At the r²SCAN molecular dynamics level, the recoil ejection of Hf from the surface of amorphous HfO$_{2}$ with 2 Cl substituted for each O at 0.8 per nm², from the bare surface (kick along the outward normal to the Hf atom, which has 5 Hf-O and 1 Hf-Cl bonds to the surface and lies 1.50 Å below the highest atom, 1.19 nm² cell at 0 K, one trajectory after a recoil of 18.69 eV, the departing fragment being the kicked atoms with any ligands that hung on them, less any that have broken away) (remark: a learned potential made the glass) shows a greatest force pulling the departing fragment back of 8.93 eV/Å and a rise of the departing fragment at the greatest force of 2.95 Å.
At the r²SCAN molecular dynamics level, the recoil ejection of ZrBr3 from the surface of m-ZrO$_{2}$(-111) (bare, then O exchanged for 2 Br, 6.8/nm²) (kick along the outward normal to the group ZrBr3 as a whole, which has 3 Zr-Br bonds to the surface and whose Zr lies 2.12 Å below the highest atom, 1.33 nm² cell at 0 K, one trajectory after a recoil of 2.348 eV, the departing fragment being the kicked atoms with any ligands that hung on them, less any that have broken away) (remark: may be off, as the trajectory didn't conserve energy well) shows a greatest force pulling the departing fragment back of 0.96 eV/Å and a rise of the departing fragment at the greatest force of 0.70 Å.